{"compound": "CoFeSi", "space_group": "P-3m1", "system": "neutral V(Fe) defect, Fe-rich", "method": "r²SCAN", "ΔE_f [eV]": 1.03}
{"compound": "Y2Ge (100) surface", "space_group": "Pnma", "method": "r²SCAN", "remark": "on the second side of (100), next to Y", "r2SCAN activation energy for CH4 dissociation from the gas phase [eV]": 0.425, "activation barrier E_a for CH4(ads) dissociation calculated with the r2SCAN functional [eV]": 0.74, "r²SCAN transition state energy for dissociative chemisorption of CH4 [eV]": 0.43, "energy of dissociatively adsorbed CH4 with adjacent fragments, using the r²SCAN functional [eV]": -1.45}
{"compound": "Al4Cu3AgTe8", "space_group": "P1", "method": "derived from a search for surface states (r2SCAN+rVV10)", "remark": "may differ on a face or cut of like energy", "semilocal E_g(surface)/E_g(bulk) [%]": 92}
{"compound": "In4Mg6Sr", "space_group": "P-6m2", "method": "r2SCAN+rVV10", "ρ [g/cm3]": 4.17, "energy relative to competing phases [meV/atom]": 22, "cohesive energy E_c [eV/atom]": 2.36, "DOS at the Fermi level [per eV per atom]": 0.30}
{"compound": "CsCl-type FeV (110) surface", "method": "RPBE", "DFT-RPBE adsorption energy E_ads of H [eV]": -0.62, "RPBE adsorption energy of OH [eV]": -1.29, "RPBE adsorption energy of H relative to that of OH [eV]": 0.66}
{"compound": "ZnCu2Zr3", "space_group": "Fd-3m", "method": "r²SCAN", "V/N [Å^3/atom]": 17.4}
{"compound": "BeGeN2", "space_group": "Pna21", "method": "HSE06 with spin-orbit coupling where it matters, at 300 K", "m*_DOS,h (HSE06) [m₀]": 1.46}
{"compound": "Al8In3YSb12 (001) surface", "space_group": "P1", "method": "r²SCAN", "specific surface energy [J/m2]": 0.64}
{"compound": "Mg3TiO8B2", "space_group": "Pmc2_1", "method": "r2SCAN+rVV10", "V/N [Å^3/atom]": 9.6}
{"compound": "Ca2PO3N", "space_group": "Pnma", "method": "r²SCAN", "magnetization M [μ_B/atom]": 0.00}
{"compound": "MoGeAs (001) surface", "space_group": "C2/m", "method": "r²SCAN", "remark": "on (001), next to As and Mo", "activation barrier E_a for H2(ads) dissociation calculated with the r2SCAN functional [eV]": 0.27, "r²SCAN transition state energy for dissociative chemisorption of H2 [eV]": -0.05}
{"compound": "Bi3Ba2", "space_group": "Immm", "method": "r²SCAN", "Wulff shape elongation": 1.25, "flatness of the equilibrium crystal habit": 1.047, "relative area of the most exposed facet family in the Wulff construction [%]": 32, "surface energy weighted by Wulff facet area fractions [J/m2]": 0.37, "formation energy of a 5-nanometer particle [eV/atom]": -0.818, "Wadell sphericity of the Wulff polyhedron": 0.93}
{"compound": "AlAgSeS", "space_group": "Cc", "method": "HSEsol", "magnetization M [μ_B/atom]": 0.00}
{"compound": "La3Au3Sb4", "space_group": "I-43d", "system": "(321) surface", "method": "r²SCAN", "remark": "may be polar", "specific surface energy [J/m2]": 0.95}
{"compound": "AuZn16Tl15Li16S32", "space_group": "P1", "method": "r2SCANh", "ΔE_f [eV/atom]": -0.95}
{"compound": "ordered HgSe0.5S0.5", "space_group": "P3m1", "method": "r2SCAN+rVV10", "V/N [Å^3/atom]": 27.3}
{"compound": "ZnAg4Pd2", "space_group": "I4/mmm", "method": "r²SCAN", "ρ [g/cm3]": 10.54, "energy relative to competing phases [meV/atom]": -1, "cohesive energy E_c [eV/atom]": 3.24, "DOS at the Fermi level [per eV per atom]": 0.24}
{"compound": "Cu3Sr2", "space_group": "Cmcm", "method": "r²SCAN", "ΔE_f [eV/atom]": -0.03}
{"compound": "CoYbB5O10", "space_group": "P2_1/c", "method": "r2SCAN+U", "remark": "the magnetic order is undecided", "maximum local magnetic moment [Bohr magnetons]": 2.61, "saturation magnetization [T]": 0.00, "E(lowest non-FM order) − E(FM) [meV per magnetic atom]": -2}
{"compound": "Ta16SrBa7O48", "space_group": "P-31m", "method": "r2SCANh", "computed band gap [eV]": 5.73}
{"compound": "ordered Mg0.25Cd0.75S", "space_group": "Pmn2_1", "method": "r2SCAN+rVV10", "V/N [Å^3/atom]": 24.4}
{"compound": "Os5Fe11", "space_group": "P4/mmm", "method": "r²SCAN", "magnetization M [μ_B/atom]": 2.06}
{"compound": "GaYN2", "space_group": "Pmc2_1", "method": "r²SCAN", "ΔE_f [eV/atom]": -1.09}
{"compound": "Hf8Ge(CN2)3N10", "space_group": "P-3m1", "method": "r2SCANh", "bandgap calculated with spin–orbit coupling (SOC) [eV]": 2.84, "ρ [g/cm3]": 8.23, "energy relative to competing phases [meV/atom]": 129}